Simulation summary

A vanadium-for-germanium substitution in GeAs2Te4 [R-3m] (sublattice concentration 1/4) was studied in LDA, where its M_tot per cell equals 2.989 μB and its largest atomic spin magnetic moment equals 2.551 μB.
A molybdenum-for-manganese substitution (MoMn) in Mn2CoPtNi2Al2 [P-4m2] (sublattice concentration 1/8) was studied in PBEsol, where its D(E) averaged from about 0.4 eV below to about 0.4 eV above E_F equals 0.582 states/eV per atom, its spin polarisation of the electronic states near the Fermi level equals 6.17 %, its M_tot per cell equals 28.92 μB and its largest atomic spin magnetic moment equals 3.307 μB.
Within HSE06, a (001)-oriented FeCo3Ge surface [Cmcm] (7.9 Å thick layer) (remark: doubtful: it includes the strain energy of another functional's geometry) is found to have a specific surface energy of 1.86 J m⁻².
Within r2SCAN+SOC, Au8CdCu5Zn2 [Cm] (close pair) is found to have a D(E) averaged from about 0.4 eV below to about 0.4 eV above E_F of 0.296 states/eV per atom.
Within PBEsol, the (001) surface of Zr2InN [Cmcm] (4.6 Å film) is found to have a specific surface energy of 1.41 J m⁻².
Zr6AlAs2 [P-62m] was studied in PET-OMat-S (machine-learned potential), where its elastic modulus C44 equals 63.11 GPa, its Voigt-Reuss-Hill Poisson ratio ν_VRH equals 0.303, its polycrystalline longitudinal sound velocity equals 5.275 km/s, its polycrystalline transverse sound velocity equals 2.806 km/s and its Θ_D (elastic) equals 341.4 K.
a (10-10)-oriented Cs3Rb2AuBi2 surface [R-3m] (9.1 Å thick layer) was studied in r2SCAN+D4, where its specific surface energy equals 0.35 J m⁻².
Within optB88-vdW, a ruthenium-for-silicon substitution (RuSi) (site 1 of 3) in HP2-silicon disulfide [P2_1/c] (sublattice concentration 1/12) (remark: doubtful: it includes the strain energy of another functional's geometry) is found to have a substitution energy E_sub of 2.46 eV.